Simulation summary

harmonic transition-state theory on rev-vdW-DF2 gives PO* → O* + P* on Rh(211) (remark: this method missed its lab check on barriers) a log10 of the forward rate constant in s⁻¹ (200 °C) of 2.9, a log10 of the forward rate constant in s⁻¹ (300 °C) of 4.6, a log10 of the forward rate constant in s⁻¹ (400 °C) of 5.7 and a log10 of the backward rate constant in s⁻¹ (300 °C, per site at unit coverages) of 3.5. harmonic transition-state theory on r2SCAN+rVV10//rev-vdW-DF2 predicts that the decomposition of chemisorbed or physisorbed Ti(NH)I3 to surface-bound Ti(NH)I2 and I on N/Ti-terminated TiN(100) (remark: the same calculation in rev-vdW-DF2 missed its lab check on barriers) has a log10 of the forward rate constant in s⁻¹ (200 °C) of 7.6, a log10 of the forward rate constant in s⁻¹ (300 °C) of 8.5, a log10 of the forward rate constant in s⁻¹ (400 °C) of 9.1 and a log10 of the backward rate constant in s⁻¹ (300 °C, per site at unit coverages) of 10.6. harmonic transition-state theory on rev-vdW-DF2 gives the reaction SiHCH2CHCH2* → CH2CHCH2* + SiH* on Si-terminated PtSi(011) (axes b < a < c) (remark: this method missed its lab check on barriers; the saddle has no imaginary mode on a rigid slab) a log10 of the forward rate constant in s⁻¹ (200 °C) of 7.6, a log10 of the forward rate constant in s⁻¹ (300 °C) of 8.8, a log10 of the forward rate constant in s⁻¹ (400 °C) of 9.6 and a log10 of the backward rate constant in s⁻¹ (300 °C, per site at unit coverages) of 10.4. harmonic transition-state theory on optB88-vdW//rev-vdW-DF2 predicts that H loss from CH3C(CH)CH* to give CH3C(C)CH* and H* on the N-terminated (10-11) facet of epsilon-TaN (remark: the same calculation in rev-vdW-DF2 missed its lab check on barriers; the barrier may be far too high, as the path may not begin at the reactant's lowest pose) has a log10 of the forward rate constant in s⁻¹ (200 °C) of 3.1, a log10 of the forward rate constant in s⁻¹ (300 °C) of 4.8, a log10 of the forward rate constant in s⁻¹ (400 °C) of 6.0 and a log10 of the backward rate constant in s⁻¹ (300 °C, per site at unit coverages) of 3.4. harmonic transition-state theory on rev-vdW-DF2 predicts that the Ni(CO)* ⟶ Ni* + CO* dissociation on the Si-terminated (111) facet of NiSi2 (remark: this method missed its lab check on barriers; no saddle was found on the path) has a log10 of the forward rate constant in s⁻¹ (200 °C) of -1.1, a log10 of the forward rate constant in s⁻¹ (300 °C) of 1.4, a log10 of the forward rate constant in s⁻¹ (400 °C) of 3.3 and a log10 of the backward rate constant in s⁻¹ (300 °C, per site at unit coverages) of 12.5. harmonic transition-state theory on optB88-vdW//rev-vdW-DF2 gives the decomposition of chemisorbed or physisorbed CHCCCHCHC to surface-bound CCHCHCCC and H on Al/Ir-terminated IrAl(110) (remark: the same calculation in rev-vdW-DF2 missed its lab check on barriers) a log10 of the forward rate constant in s⁻¹ (200 °C) of 4.8, a log10 of the forward rate constant in s⁻¹ (300 °C) of 6.3, a log10 of the forward rate constant in s⁻¹ (400 °C) of 7.4 and a log10 of the backward rate constant in s⁻¹ (300 °C, per site at unit coverages) of 3.7. harmonic transition-state theory on r2SCAN+rVV10//rev-vdW-DF2 predicts that the reaction RuO(dmpd)* → Ru(dmpd)* + O* on Ru(10-15) (dmpd: 2,4-dimethylpentadienyl) (remark: the same calculation in rev-vdW-DF2 missed its lab check on barriers; the barrier may be too low, as DFT didn't follow the whole path) has a log10 of the forward rate constant in s⁻¹ (200 °C) of 8.5, a log10 of the forward rate constant in s⁻¹ (300 °C) of 9.3, a log10 of the forward rate constant in s⁻¹ (400 °C) of 9.8 and a log10 of the backward rate constant in s⁻¹ (300 °C, per site at unit coverages) of 3.6. harmonic transition-state theory on rev-vdW-DF2 predicts that the reaction Al(N(CH3)2)(dmap)* → Al(dmap)* + N(CH3)2* on Al/Ni-terminated NiAl(110) (dmap: 1-dimethylamino-2-propoxide) (remark: this method missed its lab check on barriers) has a log10 of the forward rate constant in s⁻¹ (200 °C) of 2.6, a log10 of the forward rate constant in s⁻¹ (300 °C) of 4.5, a log10 of the forward rate constant in s⁻¹ (400 °C) of 5.8 and a log10 of the backward rate constant in s⁻¹ (300 °C, per site at unit coverages) of 11.0. harmonic transition-state theory on optB88-vdW//rev-vdW-DF2 predicts that the reaction CH3N(CH2)CH3* + O* → CH3N(CH)CH3* + OH* on W(110) (remark: the same calculation in rev-vdW-DF2 missed its lab check on barriers) has a log10 of the forward rate constant in s⁻¹ (200 °C, per site at unit coverages) of -1.1, a log10 of the forward rate constant in s⁻¹ (300 °C, per site at unit coverages) of 1.4, a log10 of the forward rate constant in s⁻¹ (400 °C, per site at unit coverages) of 3.1 and a log10 of the backward rate constant in s⁻¹ (300 °C, per site at unit coverages) of 8.5. harmonic transition-state theory on optB88-vdW//rev-vdW-DF2 gives the decomposition of chemisorbed or physisorbed CH3N to surface-bound CH2N and H on Co/Si-terminated CoSi(100) (remark: the same calculation in rev-vdW-DF2 missed its lab check on barriers) a log10 of the forward rate constant in s⁻¹ (200 °C) of 5.8, a log10 of the forward rate constant in s⁻¹ (300 °C) of 7.0, a log10 of the forward rate constant in s⁻¹ (400 °C) of 7.8 and a log10 of the backward rate constant in s⁻¹ (300 °C, per site at unit coverages) of 10.2. harmonic transition-state theory on optB88-vdW//rev-vdW-DF2 gives Ir(CH2CHCH)* → Ir* + CH2CHCH* on the Ir(211) surface (remark: the same calculation in rev-vdW-DF2 missed its lab check on barriers) a log10 of the forward rate constant in s⁻¹ (200 °C) of 5.1, a log10 of the forward rate constant in s⁻¹ (300 °C) of 6.5, a log10 of the forward rate constant in s⁻¹ (400 °C) of 7.5 and a log10 of the backward rate constant in s⁻¹ (300 °C, per site at unit coverages) of 7.3. harmonic transition-state theory on r2SCAN+rVV10//rev-vdW-DF2 gives the decomposition of surface-bound CH3CH(CH2)OH to surface-bound CH3C(CH2)OH and hydrogen adatom on Mo(110) (remark: the same calculation in rev-vdW-DF2 missed its lab check on barriers) a log10 of the forward rate constant in s⁻¹ (200 °C) of 11.5, a log10 of the forward rate constant in s⁻¹ (300 °C) of 11.7, a log10 of the forward rate constant in s⁻¹ (400 °C) of 11.9 and a log10 of the backward rate constant in s⁻¹ (300 °C, per site at unit coverages) of 5.6. harmonic transition-state theory on r2SCAN+rVV10//rev-vdW-DF2 gives the elementary step Al(CH3)3Cl* + * → Al(CH3)3* + Cl* on RuAl(100) with Al termination (remark: the same calculation in rev-vdW-DF2 missed its lab check on barriers; an adsorbate has partly split) a log10 of the forward rate constant in s⁻¹ (200 °C) of 11.7, a log10 of the forward rate constant in s⁻¹ (300 °C) of 11.9 and a log10 of the forward rate constant in s⁻¹ (400 °C) of 12.0. harmonic transition-state theory on RPBE//rev-vdW-DF2 gives the decomposition of surface-bound CH3CH2I to surface-bound CH2CH2I and hydrogen adatom on Cu(111) (remark: a reactant or product has no intact minimum; the reactant is unbound in this method, so this means little) a log10 of the forward rate constant in s⁻¹ (200 °C) of -3.8, a log10 of the forward rate constant in s⁻¹ (300 °C) of -0.9 and a log10 of the forward rate constant in s⁻¹ (400 °C) of 1.1. harmonic transition-state theory on rev-vdW-DF2 gives the reaction Hf(N(CH3)2)2N* → Hf(N(CH3)2)N* + N(CH3)2* on Hf/N-terminated HfN(100) (remark: this method missed its lab check on barriers; the saddle has no imaginary mode on a rigid slab; the program warned about an electronic state) a log10 of the forward rate constant in s⁻¹ (200 °C) of -1.6, a log10 of the forward rate constant in s⁻¹ (300 °C) of 0.9 and a log10 of the forward rate constant in s⁻¹ (400 °C) of 2.7. harmonic transition-state theory on r2SCAN+rVV10//rev-vdW-DF2 predicts that the decomposition of surface-bound HCN to surface-bound CN and hydrogen adatom on Co(0001) (remark: the same calculation in rev-vdW-DF2 missed its lab check on barriers) has a log10 of the forward rate constant in s⁻¹ (200 °C) of 3.9, a log10 of the forward rate constant in s⁻¹ (300 °C) of 5.7, a log10 of the forward rate constant in s⁻¹ (400 °C) of 6.9, a log10 of the backward rate constant in s⁻¹ (300 °C, per site at unit coverages) of 4.4 and a log10 of the reaction probability per collision from the gas (300 °C) of 0.0. harmonic transition-state theory on optB88-vdW//rev-vdW-DF2 gives the elementary step Al(C2H5)3Cl* + * → Al(C2H5)3* + Cl* on Al3Ti(110) with Al termination (remark: the same calculation in rev-vdW-DF2 missed its lab check on barriers; only an estimate, as no saddle converged; a reactant or product has no intact minimum; further bonds break past the saddle) a log10 of the forward rate constant in s⁻¹ (200 °C) of 8.9, a log10 of the forward rate constant in s⁻¹ (300 °C) of 9.7 and a log10 of the forward rate constant in s⁻¹ (400 °C) of 10.2. harmonic transition-state theory on RPBE//rev-vdW-DF2 gives H2O(a) + I(a) → HI(a) + OH(a) on CoSi2(111) (Si-terminated) (remark: no saddle, and the path may rise further) a log10 of the forward rate constant in s⁻¹ (200 °C, per site at unit coverages) of 6.9, a log10 of the forward rate constant in s⁻¹ (300 °C, per site at unit coverages) of 7.8, a log10 of the forward rate constant in s⁻¹ (400 °C, per site at unit coverages) of 8.4 and a log10 of the backward rate constant in s⁻¹ (300 °C, per site at unit coverages) of 11.7. harmonic transition-state theory on rev-vdW-DF2 predicts that the elementary step AlFI2* + * → AlI2* + F* on Al3Ta(110) with Al termination (remark: this method missed its lab check on barriers) has a log10 of the forward rate constant in s⁻¹ (200 °C) of 6.1, a log10 of the forward rate constant in s⁻¹ (300 °C) of 7.3, a log10 of the forward rate constant in s⁻¹ (400 °C) of 8.2, a log10 of the backward rate constant in s⁻¹ (300 °C, per site at unit coverages) of 12.5 and a log10 of the reaction probability per collision from the gas (300 °C) of 0.0. harmonic transition-state theory on rev-vdW-DF2 predicts that the reaction Ti(CH3CH(CH3)O)4* → Ti(CH3CH(CH3)O)3(CH3C(CH3)O)* + H* on Si-terminated C54-TiSi2(111) (remark: this method missed its lab check on barriers; DFT didn't follow the whole path) has a log10 of the forward rate constant in s⁻¹ (200 °C) of 3.1, a log10 of the forward rate constant in s⁻¹ (300 °C) of 4.7, a log10 of the forward rate constant in s⁻¹ (400 °C) of 5.9, a log10 of the backward rate constant in s⁻¹ (300 °C, per site at unit coverages) of 9.4 and a log10 of the reaction probability per collision from the gas (300 °C) of -1.1. harmonic transition-state theory on r2SCAN+rVV10//rev-vdW-DF2 gives the reaction CHCHCHCHC* → CCHCHCHC* + H* on Al-terminated γ-TiAl(110) (remark: the same calculation in rev-vdW-DF2 missed its lab check on barriers; the slab's lower magnetic state isn't used) a log10 of the forward rate constant in s⁻¹ (200 °C) of 10.5, a log10 of the forward rate constant in s⁻¹ (300 °C) of 10.9, a log10 of the forward rate constant in s⁻¹ (400 °C) of 11.3 and a log10 of the backward rate constant in s⁻¹ (300 °C, per site at unit coverages) of 5.2. harmonic transition-state theory on RPBE//rev-vdW-DF2 predicts that the reaction Al(iPr-amd)(CH3)2* → Al(iPr-amd)(CH3)* + CH3* on Al-terminated θ-CuAl2(001) (iPr-amd: N,N'-diisopropylacetamidinate) (remark: the barrier may be too low, as DFT didn't follow the whole path; the reactant is unbound in this method, so this means little) has a log10 of the forward rate constant in s⁻¹ (200 °C) of 13.0, a log10 of the forward rate constant in s⁻¹ (300 °C) of 13.1 and a log10 of the forward rate constant in s⁻¹ (400 °C) of 13.1. harmonic transition-state theory on RPBE//rev-vdW-DF2 gives the reaction Mo(NH3)(Cp)* → Mo(Cp)* + NH3* on Mo/N-terminated β-Mo2N(001) a log10 of the forward rate constant in s⁻¹ (200 °C) of 11.8, a log10 of the forward rate constant in s⁻¹ (300 °C) of 12.1 and a log10 of the forward rate constant in s⁻¹ (400 °C) of 12.3. harmonic transition-state theory on rev-vdW-DF2 predicts that the reaction Al(C2H5)(EtCp)* → Al(C2H5)* + (EtCp)* on Al/Co-terminated CoAl(110) (remark: this method missed its lab check on barriers; the program warned about an electronic state; the saddle has no imaginary mode on a rigid slab) has a log10 of the forward rate constant in s⁻¹ (200 °C) of 7.5, a log10 of the forward rate constant in s⁻¹ (300 °C) of 8.5 and a log10 of the forward rate constant in s⁻¹ (400 °C) of 9.2.